{"compound": "Si(100)-2×1 with the dangling bond of every dimer atom saturated by one H", "system": "etch step (*Si)2(*SiH)Si• + SF4(g) → (*Si)2(*SiH)SiF + SF3(g) (the dangling bond taking F from SF4), lateral cell size: 1.18 nm²", "method": "HSE06-D3(BJ)//r²SCAN+rVV10 with a ωB97M-V cluster correction", "remark": "not checked against measurements; a structure isn't fully relaxed", "reaction energy ΔE_r (free reactants → free products) [eV]": -1.73}
{"compound": "decomposition of adsorbed Ni(C2H4)Cl to adsorbed NiCl and adsorbed C2H4 on the Ni(111) surface", "method": "rev-vdW-DF2", "remark": "this method puts whole depositions too far uphill", "surface reaction energy ΔE, each adsorbate in its own cell [eV]": 0.35}
{"compound": "reaction Pt(MeCp)(CH3)3* + O* → Pt(cyclo[C(CH2)CHCHCHCH])(CH3)3* + OH* on Pt(111)", "method": "RPBE//rev-vdW-DF2", "remark": "this method puts whole depositions too far uphill; an adsorbate's ring lies on the surface, and has nearly left its metal", "surface reaction energy ΔE, each adsorbate in its own cell [eV]": -0.34}
{"compound": "β-Si3N4(0001) with 6.0 NH2 and 6.0 NH per nm²", "system": "etch step (*N)2Si(OH)2 + H3PO4(g) → (*N)Si(OH)2(OPO(OH)2)···*NH (H3PO4 adding across the Si-N back bond; once the site has reacted with 1 H2O; the site also has a dative bond to *NH2), 1.50 nm² cell", "method": "RPBE//r²SCAN+rVV10", "remark": "not checked against measurements; other bonds change too", "reaction energy ΔE = E(product) − E(separated reactants), most favorable site found [eV]": -1.53}
{"compound": "a-Si:H (10% H, H12Si108 cell)", "system": "reaction Si-H + H2S → Si-SH + H2 of one molecule with one Si-H bond, one bond (d = 1.5 Å) picked for its low-lying product, attacked Si with 1 H and 3 Si neighbours, leaving H with 1 Si neighbours", "method": "rev-vdW-DF2 on r²SCAN+rVV10 geometries", "remark": "the same calculation in r2SCAN+rVV10 missed its lab check on reaction energies; a learned potential made the glass; some cells of the glass have a lower form", "reaction energy E_rxn (w.r.t. the isolated molecule and bare glass, by-product outgassed, negative if downhill) [eV]": -0.72}
{"compound": "the reaction Zr(CH3O)(MeCp)2(CH2)* → Zr(CH3O)(MeCp)2* + CH2* on Al-terminated D023-ZrAl3(110)", "method": "optB88-vdW//rev-vdW-DF2", "remark": "this method puts whole depositions too far uphill", "surface reaction energy ΔE, each adsorbate in its own cell [eV]": -0.25}
{"compound": "GeSe2 with an amorphous structure", "system": "reaction Se-Se + CH3OH → Se-OCH3 + H-Se of one molecule with one Se-Se bond, lowest of all such bonds tested", "method": "r²SCAN+rVV10", "remark": "this method missed its lab check on reaction energies; a learned potential made the glass", "net reaction energy E_rxn (reference: molecule in vacuum and empty glass matrix, negative values favorable) [eV]": 0.68}
{"compound": "Si4O5N2 with an amorphous structure", "system": "reaction Si-N + HBr → Si-Br + H-N of one molecule with one Si-N bond, one site chosen for a low TS energy: bond length 1.75 Å, Si under attack bound to 2 O and 2 N, departing N bound to 3 Si at 115° and 129° from the bond", "method": "rev-vdW-DF2 on r²SCAN+rVV10 geometries", "remark": "the same calculation in r2SCAN+rVV10 missed its lab check on reaction energies; a learned potential made the glass; the attacked bond doesn't fully break", "net reaction energy E_rxn (reference: molecule in vacuum and empty glass matrix, negative values favorable) [eV]": -0.17}